DFT results

PBEsol ΔSCF on r²SCAN+rVV10 geometries predicts that a surface Ga atom (bonded to H and 3 O; 0.1 Å above the adsorbate-free surface's top heavy atom) beside reacted Si2H6 (split into H5Si2 (on O) and H (on Ga)) on clean β-Ga2O3(010) surface (coverage = 0.73/nm2) (remark: its lab check passed, but had no case like this; the surface is metastable, as it has a lower form; its calibration, in a metal, may not carry over; other products may be lower) has a Ga 2p3/2 core ionization energy (relative to the vacuum level of the surface with no adsorbate, calibrated using one experimental peak) of 1123.06 eV.

PBEsol ΔSCF on r²SCAN+rVV10 geometries gives a surface Ga atom (bonded to 3 O, and to N of the adsorbate; 1.0 Å below the adsorbate-free surface's top heavy atom) beside the adsorbed product of the step O-H* + Ta(NtBu)(NEt2)3 → O-Ta(NtBu)(NEt2)2* + HNEt2 on am-InGaZnO4 with a surface OH concentration of 6.9 per nm² (coverage = 0.86/nm2) (remark: its lab check passed, but had no case like this; one small patch, and a learned potential made the glass; the surface is metastable, as it has a lower form; its calibration, in a metal, may not carry over; the product may have lower forms) a Ga 2p3/2 core ionization energy (relative to the vacuum level of the surface with no adsorbate, calibrated using one experimental peak) of 1121.71 eV.

HSE06 ΔSCF on r²SCAN+rVV10 geometries gives a surface Ga atom (bonded to 3 N, and to C of the adsorbate; 0.1 Å below the adsorbate-free surface's top heavy atom) beside intact adsorbed hexafluoroacetylacetone (enol) on bare GaN(10-10) (coverage 1.01 per nm²) (remark: its lab check passed, but had no case like this; its calibration, in a metal, may not carry over; at best metastable, as a reacted form is lower) a Ga 2p3/2 core ionization energy (relative to the vacuum level of the surface with no adsorbate, calibrated using one experimental peak) of 1122.25 eV.